Simulation summary

| Crystal | Space group | System | Theory | Remark | Result |
|---|---|---|---|---|---|
| cubic OsAl intermetallic | Pm-3m, #221 | substrate-free layer, 3.15 nm thick, parallel to the (100) plane, 21 atomic layers, both faces Al-terminated, 300 K, current along [010], by projection on atomic spheres | DFT-r2SCAN | - | layer-resolved ballistic conductance fraction (layer 7 from the top, Al plane) 0.3 %; layer-resolved ballistic conductance fraction (layer 8 from the top, Os plane) 10.5 %; layer-resolved ballistic conductance fraction (layer 9 from the top, Al plane) 0.3 %; layer-resolved ballistic conductance fraction (layer 10 from the top, Os plane) 10.7 %; layer-resolved ballistic conductance fraction (layer 11 from the top, Al plane) 0.3 % |
| amorphous InGaZnO4 of low density (5.53 g/cm³) | - | In atom (bonded to 6 O; 3.98 Å from the defect) at interstitial H (charge +1; as a hydroxyl; nearest metals Ga at 2.3 Å, Zn at 2.3 Å, Zn at 2.7 Å, Ga at 2.8 Å and In at 3.0 Å) | LAK on r2SCAN geometries | such values missed their lab check, which had only other elements; a learned potential made the glass | ¹¹⁵In NQCC (C_Q) 110 MHz |
| aqueous-phase Si–N bond scission by H3PO4 + H3O⁺ in the SiCN model cluster Si(CH3)(OH)2-NHSiH3 | - | 3 further explicit waters, etchant at 1 mol/L, its parts already together, associative path | ωB97M-V/C-PCM//B3LYP-D4 | this method missed its lab check; in ωB97M-V/SMD it lies below a neighboring minimum, so is no barrier from that side | ΔG‡(TS2) with respect to the separated reactants for Si–N bond scission at 25 °C 10.9 kJ mol⁻¹ |
| hydroxylated monoclinic-phase HfO2 (-111), OH site density 2.3 per nm² terminal plus 2.3 per nm² bridging | - | reaction O-SiH2(NEt2)* + H2O → O-SiH2(OH)* + HNEt2 (co-reactant's ligand exchange; following O-H* + SiH2(NEt2)2 → O-SiH2(NEt2)* + HNEt2; the grafted Si is bonded to one O of the surface), 1.31 nm² cell | HSE06-D3(BJ)//r2SCAN+rVV10 | not checked against measurements; the by-product is still bonded | reaction energy from separated reactants to adsorbed products, before desorption -0.49 eV; E_des of the gaseous product 0.15 eV |
| amorphous In-Ga-Zn oxide (In:Ga:Zn = 1:2:1) | - | O atom (bonded to 2 In and 1 Zn; 3.22 Å from the defect) at an O vacancy (charge +2; the missing O was bonded to 2 Ga and 2 Zn; nearest metals Ga at 2.1 Å, Zn at 2.2 Å, Zn at 2.5 Å, Ga at 2.6 Å and Ga at 3.4 Å) | DFT-r2SCAN | such values missed their lab check; a learned potential made the glass | ¹⁷O quadrupole coupling constant (C_Q) 5.11 MHz; EFG tensor asymmetry 0.35 |
| free-standing (001) slab of monoclinic (P21/c) HfO2 with 6 cation layers | - | 2×1 cell, bare, doped with 2 Nd for Hf and 1 O vacancy per 53 Å² cell, dopants in the middle layers | r2SCAN+rVV10 | not checked against measurements; the doped film is only metastable | Nd doping energy relative to hexagonal Nd2O3 as reactant and monoclinic HfO2 as product 0.938 eV per Nd; absolute change in vacuum-level offset upon doping 0.59 eV |
| gallium and gadolinium co-doped zinc blende AlN, 4.17 at.% Ga and 4.17 at.% Gd on the cation sublattice | - | stress-free, one quasi-random Al44Ga2Gd2N48 cell | r2SCAN+rVV10 | - | volume per cation site 21.44 Å^3 |
| gaseous GeCp2 | - | name: bis(cyclopentadienyl)germanium | binary-encounter-Bethe (BEB) theory on G0W0 levels//ωB97X-D3(BJ) | this method missed its lab check | σ_max (total electron-impact ionization) 29.0 Å² |
| TiN(001)/a-Al2O3/TiN(001) (+5.2 O/nm²) | - | Ti atom (bonded to 6 N at 1.77 to 2.41 Å; bonded to the added N; in the electrode's outer plane) at N on O's site (1.9 Å into the amorphous Al2O3 from the electrode's outer plane) in a stack | PBEsol ΔSCF on r2SCAN geometries | atoms' shifts narrowly missed their lab check; one small model of the interface; the stack has a lower, rebuilt form | Ti 2p binding energy shift with respect to the same atom without the defect -0.51 eV; Ti 2p ΔBE, initial-state part (with defect minus without, same atom) -1.03 eV; ΔEB^final(Ti 2p), screening term only, vs. the same atom without the defect 0.52 eV |
| 4H-SiC | P63mc | Cl on C's site next to Ga on Si's site, 4H polytype, charge +1, spin 1/2, on the hexagonal site of C and the hexagonal site of Si, about Cs symmetry, nucleus: Ga with 3 C at 1.93 Å and 1 Cl at 2.36 Å, part of the defect, 3.9 Å from the atom with the most spin | DFT-HSE06 | - | ⁶⁹Ga nuclear quadrupole coupling eQV_zz/h 106 MHz; asymmetry parameter of the electric-field-gradient (EFG) tensor 0.03; Voronoi spin population of the atom 0.000 electrons |
| the reaction N2H4* → 2 NH2* on Ru(0001) precovered with 5.9 C2H5 per nm² | - | 1.02 nm² cell | r2SCAN+rVV10//rev-vdW-DF2 | the same calculation in rev-vdW-DF2 missed its lab check on clean surfaces' barriers; any barrier to entering the layer is left out | ETS relative to the gas-phase reactant -0.27 eV |
| thermal ALD of CuAl2 on Al/Cu-terminated θ-CuAl2(101) from Cu(hfac)2, then AlH3(N(CH3)3) | - | doses: 10 Pa for 2 s then 100 Pa for 10 s, with 5 s purges, hfac: hexafluoroacetylacetonate | a mean-field microkinetic model on rev-vdW-DF2 (worse than guessing on published processes) | this model missed its lab check; the precursor already loosens a ligand as it lands; the model has no sink for the precursor's carbon, so any that stays limits growth; saturation is unsure, as dense layers rebuild the surface; the cycles deposit an excess of the co-reactant's metal, with solid Al2O3 favoured; the co-reactant alone keeps depositing its own metal; not yet steady | net Al deposition per ALD cycle at 200 °C 38000 atoms/nm²; net Cu deposition per ALD cycle at 200 °C 0.0091 atoms/nm² |
| transition state of the gas-phase protolysis Ti(CH3)2Cp2 + HCl → Ti(CH3)2CpCl + CpH | - | singlet path | ωB97X-D3(BJ) | - | breaking Ti–C bond length 2.52 Å; MBO(Ti–C) for the breaking bond 1.06; breaking H–Cl bond length 1.87 Å; MBO(H–Cl) for the breaking bond 0.29; r(Ti–Cl) for the bond being formed 3.25 Å; Mayer bond order of the developing titanium–chlorine bond 0.33 |
| an intermediate of the gas-phase ligand exchange Cu(P(CH3)3)(acac) + Al(CH3)3 → Cu(P(CH3)3)(CH3) + Al(acac)(CH3)2 | - | singlet, with both the old and the new bonds, off the path; acac: acetylacetonate | PBE0-D3(BJ)//ωB97X-D3(BJ) | not checked against measurements | H_rel (298 K, separated reactants as zero) -119.2 kJ mol⁻¹ |
| elementary reaction SiHCl3* → SiHCl2* + Cl* on the Si-terminated (111) surface of C54-phase TiSi2 at a preadsorbed I coverage of 5.9 nm⁻² | - | 1.36 nm² cell | harmonic transition-state theory on RPBE//rev-vdW-DF2 | the layer has a lower arrangement that the search missed; the surface itself rearranges; only an estimate, as no saddle converged; the reactant is unbound in this method, so this means little | log10 of the forward rate constant in s⁻¹ at 200 °C -16.7; log10 of the forward rate constant in s⁻¹ at 300 °C -11.8; log10 of the forward rate constant in s⁻¹ at 400 °C -8.4 |
| formation of neutral [Cr(C6H4O2)(OH)(H2O)3] and H⁺ from the [Cr(C6H4O2)(H2O)4]⁺ cation in water | - | ligand, in any protonation state: catecholate | PBE0-D3(BJ)/SMD//B3LYP-D4 with 12 explicit outer waters | the same calculation in ωB97M-V/SMD missed its lab check; the method's mean absolute error on like measurements is 2.2 log units | pK_a at 25 °C 5.6 |